TaCu3 (Pm-3m) / HSE12 / electronic DOS in a window of about ±0.2 eV centered on the Fermi energy: 0.746 states/eV per atom / mean magnitude of the group velocity on the Fermi surface: 3.216 10⁵ m/s / c11: 122.3 GPa / c12: 170.6 GPa / c44: 49.97 GPa
RuRh3Ga4 (P4/mmm) / WC / electronic DOS in a window of about ±0.2 eV centered on the Fermi energy: 0.261 states/eV per atom